Computed values

- Sn2Ge5 (space group P-1, no. 2), Sb-on-Ge substitution (site 2 of 5), on 1 of 20 sublattice sites: DFT-PBEsol (remark: doubtful) substitution energy 0.49 eV
- Ni6SiS2 (space group I4mm): DFT-PBEsol lowest optical phonon at the zone centre (negative if imaginary) 66.30 cm⁻¹
- (100) Al2BAs3 surface (space group Imm2, no. 44), 11.2 Å thick: HISS+SOC computed band gap 1.75 eV
- (11-20) RuRh2Co surface (space group R-3m, no. 166), 5.3 Å thick: DFT-PBEsol density of states within about 0.2 eV of the Fermi level 1.535 states/eV per atom, spin polarisation near the Fermi level -19.13 %, largest spin moment on one atom 1.891 μB